DFT results

With r²SCAN+rVV10, we obtain for Pt4Ge in P3m1, No. 156 an E_form of -0.04 eV per atom.

With G0W0 with spin-orbit coupling, we obtain for Ag2Hg2SiSeS4 in P1 a calculated energy band gap of 1.40 eV.

Calculations on Ir3RuY2 in R-3m, No. 166 with DFT-r2SCAN yield a theoretical density of 13.28 g cm⁻³, a decomposition energy (negative if stable) of -3 meV atom⁻¹, an atomization energy per atom of 6.73 eV per atom and a density of states at the Fermi energy of 0.61 per eV per atom.

With DFT-r2SCAN, we obtain for Ir4YNaSi4 in P4/mmm, No. 123 a compression modulus of 158 GPa.

Calculations on Cu3IrMg2 in P63/mmc, No. 194 with DFT-r2SCAN yield an E_form of -0.17 eV per atom.

With r²SCAN+rVV10, we obtain for the (11-1) surface of Ba8Sb2Te2S3 in C2/m a surface energy per unit area of 0.39 J/m2.

Calculations on Zr2Lu2O7 in C2/m, No. 12 with DFT-r2SCAN yield a volume of 15.8 Å³/atom.

With DFT-r2SCAN, we obtain for the (11-20) surface of Pd6ThCaB in R3m, No. 160 a surface energy per unit area of 1.39 J/m2.

With DFT-r2SCAN, we obtain for Al4GaSc2BiO12 in Pmmn, No. 59 (without spin polarization) a volume of 9.7 Å³/atom.

Calculations on the (112) surface of Pd6Y2B in P4/mmm, No. 123 (slab: large) with the study of adsorption in BEEF-vdW (on RPBE's structures) yield a BEEF-vdW ensemble spread of the O* binding energy of 0.34 eV.

With G₀W₀@r²SCAN (with r²SCAN's spin-orbit coupling added), we obtain for CdAgBa3S3F3 in Pmm2, No. 25 a calculated min. direct gap (G0W0, incl. SOC) of 2.92 eV and a calculated energy difference between the lowest direct and fundamental quasiparticle gaps (G₀W₀ including spin–orbit coupling) of 0.00 eV.

With DFT-r2SCAN, we obtain for Pt2B in Pnnm a G-modulus of 49 GPa and a modulus of elasticity of 137 GPa.

Calculations on Sc2SiS in Cmcm, No. 63 with DFT-r2SCAN yield a volume of 17.9 Å³/atom.

With DFT-r2SCAN, we obtain for TaNb2O7F in Pmmn a calculated energy band gap of 2.90 eV.

Calculations on Fe5Al8 in R-3m with DFT-r2SCAN yield a site magnetic moment (max.) of 2.01 Bohr magnetons, a net magnetization of 0.00 T, an absolute spin polarisation at the Fermi level of 0.00 % and a lowest energy among non-FM spin configurations, referenced to FM of -90 meV per magnetic atom.

With DFT-r2SCAN, we obtain for ZnCu2SiTe2Se2 in C2, No. 5 a magnetic moment per atom of 0.00 μ_B/atom.

With an optimally tuned hybrid with spin-orbit coupling, we obtain for BaWS4 in I41/acd a calculated energy band gap of 3.45 eV.

With DFT-r2SCAN, we obtain for the (101) surface of Ga2AgLiO4 in Pc, No. 7 a surface energy per unit area of 1.12 J/m2.

Calculations on W2Tl6TeO18 in P42/mnm, No. 136 with r²SCAN+rVV10 yield a G-modulus of 30 GPa and a modulus of elasticity of 85 GPa.

Calculations on Al3CuTeS4 in C2, No. 5 with derived from HSE06, and from the study of doping limits (r²SCAN, against HSE06's band edges) yield an energy difference between the n-type and p-type doping limits of 0.77 eV.

With r²SCAN+rVV10, we obtain for the (12-32) surface of UNF3 in R-3c, No. 167 a surface energy per unit area of 0.73 J/m2.

With r²SCAN+rVV10, we obtain for AlSiCN in P3m1, No. 156 an E_form of -0.96 eV per atom.

In the lab, As2Se3 (P21/c) shows a band gap of 1.8 eV. With DFT-HSE06, we obtain for monoclinic As2Se3 in P21/c a calculated energy band gap of 2.22 eV.

Calculations on Zn4Er3Si4 in Fmm2, No. 42 with DFT-r2SCAN yield a compression modulus of 88 GPa.

Calculations on Nb7Sr3O14 in P-6, No. 174 (without spin polarization) with DFT-r2SCAN yield an E_form of -2.86 eV per atom.

With DFT-r2SCAN, we obtain for NdSm2Ta3O12 in P21/c an E_form of -3.51 eV per atom.

With DFT-r2SCAN, we obtain for the (114) surface of Hg7ZrMg8 in Pmm2, No. 25 (remark: on the second side of (114), next to Zr) a dissociation barrier of adsorbed H2 (r2SCAN) of 0.34 eV and a r²SCAN transition state energy for dissociative chemisorption of H2 of -0.12 eV.

Calculations on AlInS2 in I4/mcm, No. 140 with r²SCAN+rVV10 yield an E_form of -0.94 eV per atom.

With DD-RSH-CAM with spin-orbit coupling, we obtain for ZnGa2SnAs2P2 in C2 a calculated excess of the smallest direct bandgap over the fundamental bandgap at the DD-RSH-CAM level of 0.03 eV.

With DFT-r2SCAN, we obtain for a neutral V_Ni center in Ni17Co16Lu15 in F-43m, No. 216 (Ni-rich growth conditions) an energy of formation of 0.18 eV.

With DFT-r2SCAN, we obtain for TaZnAl2 in P4/mmm an E_form of -0.04 eV per atom.

With r²SCAN+rVV10, we obtain for cesium hexafluorogermanate in Fm-3m, No. 225 a compression modulus of 22 GPa.